First-principles data

Q: What does rev-vdW-DF2//r²SCAN+rVV10 give for the reaction [C4H9S]* + GaCl3 → Cl* + [C4H9S]GaCl2* at a full inhibitor layer of butanethiol (bound by BuSH → C4H9S* + ½ H2; 5.9 per nm²), less one molecule per cell, on bare Mo(110) surface (slab cell with a surface area of 1.54 nm²) (remark: not checked against measurements; the top may be a constrained point on the way into the layer)?
A: The transition-state energy relative to the separated reactants is 0.18 eV.

Q: What does rev-vdW-DF2//r²SCAN+rVV10 give for the reaction HfCl4 → HfCl3* + Cl* at a full inhibitor layer of butylphosphonic acid (bound by BuPO3H2 → PC4H10O3* + H*; 3.8 per nm²), less one molecule per cell, on bare C54-TiSi2(001) (1.57 nm² cell) (remark: not checked against measurements; an unconfirmed saddle; other bonds change too; the slab has a lower form)?
A: The transition-state energy relative to the separated reactants is -1.38 eV, the activation barrier from the adsorbed state is 0.30 eV and the change in transition-state energy on inhibition, inhibited minus uninhibited, most favourable site on each surface is 1.83 eV.

Task: estimate the r²SCAN+rVV10 result for the reaction Na-O + H2O → Na-OH + H-O of one molecule with one Na-O bond in Na₂Si₂O₅ glass (at a representative 2.2 Å Na–O bond, with the attacked Na coordinated by 6 O, and the leaving O by 1 Si and 3 Na at 93°, 103° and 124° to that bond) (remark: barely checked against measurements; a learned potential made the glass; other bonds change too; probably about 0.2 eV too low, to judge by coupled cluster on molecules; the search is unsure in glasses with a metal; the attacked bond doesn't fully break).
Answer: transition state energy E_TS (referenced to the free gas and pristine glass) 0.24 eV

Q: What does HSE06-D3(BJ)//r²SCAN+rVV10 give for the reaction O-H* + Ru(EtCp)2 → O-Ru(EtCp)* + EtCpH (Ru(EtCp)2 = bis(ethylcyclopentadienyl)ruthenium) at a full inhibitor layer of CF3COOH (bound by CF3COOH + OH* → C2O2F3* + H2O; 3.4 per nm²) on non-crystalline SiO₂ with 4.1 surface OH groups per square nanometer (slab cell with a surface area of 1.45 nm²) (remark: not checked against measurements; a higher saddle may lie on the way; from a constrained structure, not a true saddle; one patch of a glass that a learned potential made; the slab has a lower form)?
A: The transition-state energy relative to the separated reactants is 3.37 eV.

Q: What does r²SCAN on r²SCAN+rVV10 geometries give for the reaction Si-H + NH3 → Si-NH2 + H2 of one molecule with one Si-H bond in hydrogenated amorphous silicon carbonitride (a-SiCN:H, 39 at.% H, Si₃₆N₂₂C₂₈H₅₄ cell) (a single 1.49 Å bond taken as typical, Si under attack has 2 Si–H and 2 Si–C bonds, leaving H is bonded to 1 Si) (remark: barely checked against measurements; the glass is a bond-switching model; probably about 0.2 eV too low, to judge by coupled cluster on molecules; includes a lasting rearrangement of the glass)?
A: The transition state energy E_TS (referenced to the free gas and pristine glass) is 2.00 eV.

Task: estimate the r²SCAN+rVV10 result for the reaction Mo(NtBu)2(NMe2)2 → Mo(NtBu)2(NMe2)* + NMe2* (Mo(NtBu)2(NMe2)2 = bis(tert-butylimido)bis(dimethylamido)molybdenum) at a full inhibitor layer of acetylacetone (enol) (bound by Hacac → C5H7O2* + ½ H2; 3.4 per nm²) on bare TiN(100) (1.78 nm² cell) (remark: not checked against measurements; from a constrained structure, not a true saddle).
Answer: transition-state energy relative to the separated reactants 3.28 eV and change in transition-state energy on inhibition, inhibited minus uninhibited, most favourable site on each surface 6.30 eV

Task: estimate the r²SCAN+rVV10 result for the reaction Mo(MeCp)(CO)2(NO) → Mo(MeCp)(CO)(NO)* + CO (Mo(MeCp)(CO)2(NO) = dicarbonyl(methylcyclopentadienyl)(nitrosyl)molybdenum) at a full inhibitor layer of acetylacetone (enol) (bound by Hacac + NH2* → C5H7O2* + NH3; 3.4 per nm²) on a-Si₃N₄ with 4.3 NH₂/nm² and 4.3 NH/nm² (slab cell with a surface area of 1.16 nm²) (remark: not checked against measurements; from a constrained structure, not a true saddle; its edge-sharing tetrahedra may be unusually reactive; one patch of a glass that a learned potential made; the slab has a lower form).
Answer: transition-state energy relative to the separated reactants 4.13 eV, activation barrier from the adsorbed state 4.77 eV and change in transition-state energy on inhibition, inhibited minus uninhibited, most favourable site on each surface 3.73 eV

Task: estimate the optB88-vdW//r²SCAN+rVV10 result for the reaction O-H* + MoO2Cl2 → O-MoO2Cl* + HCl at a full inhibitor layer of trimethoxy(propyl)silane (bound by Si(nPr)(OMe)3 + H* → SiC5H13O2* + CH4O; 1.6 per nm²) on non-crystalline Ta₂O₅ with 4.7 surface OH groups per square nanometer (slab cell with a surface area of 1.27 nm²) (remark: not checked against measurements; one patch of a glass that a learned potential made; the slab has a lower form).
Answer: transition-state energy relative to the separated reactants -0.33 eV, activation barrier from the adsorbed state 0.66 eV, change in transition-state energy on inhibition, inhibited minus uninhibited, most favourable site on each surface 0.93 eV, ΔE, separated reactants → adsorbed products -0.80 eV and reaction energy from the separated reactants to the separated products -0.34 eV

Task: estimate the optB88-vdW//r²SCAN+rVV10 result for the reaction HfCl4 → HfCl3* + Cl* at a full inhibitor layer of tris(dimethylamino)(methyl)silane (bound by SiMe(NMe2)3 → SiC5H15N2* + C2H6N*; 1.3 per nm²), less one molecule per cell, on bare W(110) surface (slab cell with a surface area of 1.48 nm²) (remark: not checked against measurements).
Answer: transition-state energy relative to the separated reactants -2.54 eV, activation barrier from the adsorbed state 0.40 eV, change in transition-state energy on inhibition, inhibited minus uninhibited, most favourable site on each surface -0.09 eV and ΔE, separated reactants → adsorbed products -2.56 eV

Q: What does rev-vdW-DF2 on r²SCAN+rVV10 geometries give for the reaction Si-C + H2 → Si-H + H-C of one molecule with one Si-C bond in amorphous SiBCN (hydrogen content 8 at.%, cell composition Si₂₈B₂₄N₅₄C₈H₁₀) (avg. over 3 typical bond sites) (remark: barely checked against measurements; the glass is a bond-switching model; this glass's gap and easiest reactions may be those of defects; probably about 0.2 eV too low, to judge by coupled cluster on molecules; many such bonds gave no path)?
A: The transition state energy E_TS (referenced to the free gas and pristine glass) is 2.99 eV and the reaction barrier measured from the molecule's most stable state beside the bond is 1.53 eV.

Q: What does HSE06-D3(BJ)//r²SCAN+rVV10 give for the reaction O-H* + MoCl5 → O-MoCl4* + HCl at a full inhibitor layer of butylsilane (bound by SiH3(nBu) + H* → SiC4H11* + H2; 2.7 per nm²), less one molecule per cell, on amorphous Al2O3 with 7.2 OH per nm² (1.11 nm² cell) (remark: not checked against measurements; one patch of a glass that a learned potential made; the slab has a lower form)?
A: The transition-state energy relative to the separated reactants is -0.41 eV, the activation barrier from the adsorbed state is 1.03 eV, the change in transition-state energy on inhibition, inhibited minus uninhibited, most favourable site on each surface is 1.03 eV, the ΔE, separated reactants → adsorbed products is -0.95 eV and the reaction energy from the separated reactants to the separated products is -0.91 eV.

Q: What does ωB97M-V//r²SCAN+rVV10 give for the reaction [C6H5S]* + Hf(NMe2)4 → NMe2* + [C6H5S]Hf(NMe2)3 (Hf(NMe2)4 = tetrakis(dimethylamido)hafnium) at a full inhibitor layer of benzenethiol (bound by PhSH + OH* → C6H5S* + H2O; 4.2 per nm²), less one molecule per cell, on non-crystalline HfO₂ with 6.7 surface OH groups per square nanometer (slab cell with a surface area of 1.19 nm²) (remark: not checked against measurements; from a constrained structure, not a true saddle; one patch of a glass that a learned potential made; the true top may be higher)?
A: The transition-state energy relative to the separated reactants is -0.90 eV and the activation barrier from the adsorbed state is 0.17 eV.

Task: estimate the r²SCAN+rVV10 result for the reaction Si-CH3 + NH3 → Si-NH2 + CH4 of one molecule with one Si-CH3 bond in porous organosilica glass (SiCOH) with Me/Si = 2/3 (simulation cell: Si₂₇C₁₈O₄₅H₅₄) (at one 1.84 Å bond picked for a low transition state and for a low product, with the attacked Si bonded to 3 O and 1 C, and the leaving C to 3 H and 1 Si at angles of 111°, 111° and 111° to the bond) (remark: barely checked against measurements; the glass is a bond-switching model; probably about 0.2 eV too low, to judge by coupled cluster on molecules).
Answer: transition state energy E_TS (referenced to the free gas and pristine glass) 1.93 eV and reaction barrier measured from the molecule's most stable state beside the bond 2.32 eV

Q: What does r²SCAN+rVV10 give for the reaction Si-O + H2O → Si-OH + H-O of one molecule with one Si-O bond in borosilicate glass (BSG) with 4 B atoms per 15 Si atoms (Si₃₀B₈O₇₂ cell) (one site chosen for a low-lying TS, d(Si–O) = 1.62 Å, ∠Si–O–Si = 149°, 4 O on the attacked Si, 2 Si on the leaving O) (remark: barely checked against measurements; the glass is a bond-switching model; probably about 0.2 eV too low, to judge by coupled cluster on molecules)?
A: The transition state energy E_TS (referenced to the free gas and pristine glass) is 0.60 eV and the reaction barrier measured from the molecule's most stable state beside the bond is 0.83 eV.

Q: What does HSE06-D3(BJ)//r²SCAN+rVV10 give for the reaction aniline → NHPh* + H* (by N-H scission) on hydroxylated monoclinic ZrO₂(1̄11) facet bearing 4.5 bridging OH groups per square nanometer (slab cell with a surface area of 1.33 nm²) (remark: r2SCAN+rVV10 missed its lab check on barriers)?
A: The transition-state energy relative to the separated reactants is -0.90 eV.

Task: estimate the r²SCAN+rVV10 result for the reaction [C5H9O2]* + Hf(NMe2)4 → NMe2* + [C5H9O2]Hf(NMe2)3* (Hf(NMe2)4 = tetrakis(dimethylamido)hafnium) at a full inhibitor layer of pivalic acid (bound by tBuCOOH → C5H9O2* + ½ H2; 3.8 per nm²) on bare Ru(0001) (1.57 nm² cell) (remark: not checked against measurements).
Answer: transition-state energy relative to the separated reactants 1.54 eV and activation barrier from the adsorbed state 2.22 eV